Calculated properties

ordered Cd0.25Zn0.75Te in P-4m2 / MACE-MPA-0 (machine-learned potential) / bulk modulus K: 43 GPa
Al3Ga3S6TeSe2 in Cm, (001) in-plane biaxial strain of +1% / DFT (PBEsol) / volume: 23.4 A^3/atom
Mg5Pd4Pt in P4/mmm / MACE-MPA-0 (machine-learned potential) (remark: doubtful: it relaxed to a cell whose proportions differ from the given one's by over 8%) / lowest zone-center optical phonon frequency (negative if imaginary): 52.35 cm⁻¹
UCaO4 in R-3m / DFT (PBEsol) / lowest zone-center optical phonon frequency (negative if imaginary): 157.6 cm⁻¹ / average high-frequency dielectric constant: 6.232 / long-wavelength index of refraction (isotropic average): 2.497 / birefringence Δn (n_e − n_o): -0.333
Ni2Pd4Ge3 in Amm2, +2% biaxial strain parallel to (001), zero out-of-plane strain / DFT (PBEsol) / calculated energy gap: 0.00 eV
NbRu2Ni3Al4 in P4mm / r2SCAN meta-GGA / reflectance (589 nm): 47.53 % / n(589 nm): 3.037 / absorption index k at 589 nm: 2.618 / n(193 nm): 1.697 / absorption index k at 193 nm: 2.252
BeZnSnGeP4 in Ama2 / PBEsol+D3 (remark: doubtful: it includes the strain energy of another functional's geometry) / energy relative to the I-4 ordering: 29.22 meV atom⁻¹
AlTaNi2 in P4/mmm / DFT (PBEsol) / density of states N(E) averaged over approximately E_F ± 0.2 eV: 0.683 states/eV per atom / VRH shear modulus G: 83.41 GPa / E_VRH: 219.7 GPa / elastic tensor component C11: 262.6 GPa / elastic tensor component C12: 170.7 GPa / elastic tensor component C13: 163.2 GPa
MnCo in Cmmm / DFT (PBEsol) (remark: not the ground state; doubtful) / magnetic moment per atom: 0.38 μ_B/atom
Na6PO5Br in F-43m / r2SCAN meta-GGA / E_form: -2.10 eV per atom
ScInAl2N4 in Cmmm, 3 GPa / mBJ / calculated minimum direct band gap: 3.578 eV
aluminum orthoarsenate (AlAsO4) in Cmcm / SevenNet-l3i5 (machine-learned potential) / bulk modulus K: 96 GPa; vs measured: AlAsO4 (trigonal, P3121): bulk modulus = 36 GPa